## AuGaSe2 in P3m1
PBE+D3(BJ)+SOC results
density of states within about 0.2 eV of the Fermi level: 0.263 states/eV per atom
mean Fermi velocity: 3.467 10⁵ m/s

## Ru2Ba in P6/mmm
DFT (r2SCAN) results
density of states within about 0.2 eV of the Fermi level: 0.831 states/eV per atom
mean Fermi velocity: 3.928 10⁵ m/s

## NbSrO2Se in P4/mmm
revPBE results
density of states within about 0.2 eV of the Fermi level: 0.301 states/eV per atom

## Al7Ni in P-6m2, +2.25% (0001) biaxial strain, out-of-plane dimension fixed
BLYP results
density of states within about 0.2 eV of the Fermi level: 0.419 states/eV per atom
energy relative to the unstrained cell: 6.562 meV/atom
mean in-plane stress, positive in tension: 2.557 GPa

## Mn3Fe3GaBi in P-6m2
DFT (PBE) results
density of states within about 0.2 eV of the Fermi level: 0.874 states/eV per atom
spin polarisation near the Fermi level: 13.09 %
largest spin moment on one atom: 2.047 μB

## CuLa2S4 in I4/mmm
DFT (r2SCAN) results
density of states within about 0.2 eV of the Fermi level: 0.170 states/eV per atom

## PtIn2 in Fm-3m, +2% biaxial strain in the (001) plane
DFT (PBE) results
density of states within about 0.2 eV of the Fermi level: 0.407 states/eV per atom
mean Fermi velocity: 10.75 10⁵ m/s
energy relative to the unstrained cell: 6.351 meV/atom
mean in-plane stress, positive in tension: 2.250 GPa

## PbSiGe2 in P3m1
DFT (r2SCAN) results
density of states within about 0.2 eV of the Fermi level: 0.111 states/eV per atom